Computed values

Within r2SCAN+rVV10, a vacuum-separated ZrO<sub>2</sub> (-111) slab containing 6 cation layers and constructed from the monoclinic structure (space group P21/c) (bare, doped with 1 Hf for Zr per 44 Å² cell, dopants in the outermost cation layer) (remark: this method missed its lab check) is found to have a segregation energy from the film's middle (negative if favorable) of 0.074 eV per Hf.